Compound  Space group  System  Theory  Remark  Result
wurtzite ZnO  P6_3mc  complex of a Zn vacancy and Mg substituting for Zn, charge -1, spin 1/2, about Cs symmetry, nucleus: O with 4 Zn at 1.96 to 1.99 Å, 3.01 Å from the atom with the most spin, mean of 2 alike  PBEsol on HSE06 geometries  -  a_iso(¹⁷O) -1.02 MHz; ¹⁷O dipolar hyperfine coupling T (A∥ = a_iso + 2T) -5.96 MHz; ¹⁷O quadrupole coupling constant -0.47 MHz; site spin magnetisation (Voronoi-cell integration) 0.035 electrons
otherwise H-covered Ge(001) with a (2×1) reconstruction  -  reaction SiH3* + H* → SiH2* + H2(g) (elimination from an adsorbed fragment; the group's H leaves with the other site's H) at the two atoms of one dimer (Ge-SiH3 and Ge-H), slab model with a 2.56 nm² lateral cell  r2SCAN+rVV10  not checked against measurements; the path's product lies well above the lowest  E_rxn, adsorbed final state, no desorption 2.28 eV
vacuum-separated Hf0.5Zr0.5O2 (111) slab containing 5 cation layers and constructed from the monoclinic structure (space group P21/c)  -  alternating Hf and Zr planes, 3 HCl adsorbed per 49 Å² cell on each surface  LDA on r2SCAN+rVV10 geometries  not checked against measurements  E_surf (mean of both faces, relative to the crystal and free HCl at 0 K) -0.1 J/m2; energy above the monoclinic bulk (space group P21/c), with HCl referenced to the free molecule at 0 K -44.5 meV per cation; [E(slab + n HCl) − E(bare slab) − n E(HCl)]/n -1.757 eV
β-Si3N4  P6_3/m  complex of a N vacancy and P substituting for Si, charge +1, spin 1/2, on the N site with 3 Si at a mean 1.74 Å, about C1 symmetry, nucleus: Si with 3 N at 1.73 to 1.75 Å, 2.96 Å from the atom with the most spin  HSE06  this charge is never the stable one; the isotropic part lacks core polarization  eigenvalue of A(²⁹Si) closest to zero -219 MHz; intermediate-magnitude principal value of the ²⁹Si hyperfine tensor -222 MHz; silicon-29 hyperfine interaction along the principal axis of strongest coupling -279 MHz